{"formula": "Zr2NbN3", "sg": "Cmmm, No. 65", "xc": "PET-OMat-S (machine-learned potential)", "volume per atom [Å3/atom]": 11.8}
{"formula": "PbGeSi14", "sg": "P-42m, No. 111", "case": "uniaxial strain ε = +1.6% along [001]", "xc": "GFN1-xTB (tight binding)", "E_strained − E_unstrained [meV atom⁻¹]": 1.447, "uniaxial normal stress (compression negative) [GPa]": 1.265}
{"formula": "Al4PAs2Sb", "sg": "R3m, No. 160", "xc": "GGA-PBE", "harmonic mean of the directional hole effective masses [m_0]": 0.259}
{"formula": "CaZnO2", "sg": "P-4m2, No. 115", "xc": "HSE06@PBE", "calculated lowest direct bandgap [eV]": 3.773}
{"formula": "Ga2Al4N3Sb3", "sg": "P3m1, No. 156", "case": "P = 2 GPa", "xc": "r²SCAN+rVV10", "density of electronic states g(E) within roughly 0.4 eV on either side of the Fermi level [states/eV per atom]": 0.261}
{"formula": "Ta2Nb2AsP3", "sg": "C2, No. 5", "xc": "DFT-LDA", "remark": "doubtful", "density of electronic states g(E) within roughly 0.2 eV on either side of the Fermi level [states/eV per atom]": 0.104}
{"formula": "CoCuSbP", "sg": "P3m1, No. 156", "case": "+1% isotropic strain within the (11-20) plane", "xc": "GGA-PBE", "volume per atom [Å3/atom]": 16.2}
{"formula": "Au4Zn", "sg": "R-3m", "case": "+2.4% biaxial strain in the (0001) plane", "xc": "MACE-MPA-0 (machine-learned potential)", "volume per atom [Å3/atom]": 17.8}